Calculated properties

isolated Ni adatom on Rh(111) by DFT-PBEsol -> distance to the nearest Rh atom (at its lowest site) 2.38 Å, height above the clean surface's outermost atom (at its lowest site) 1.82 Å, Bader charge (at its lowest site) 0.18 e, magnitude of its Hirshfeld spin moment (at its lowest site) 0.30 μB, energy in the hcp hollow less that in the fcc hollow 0.007 eV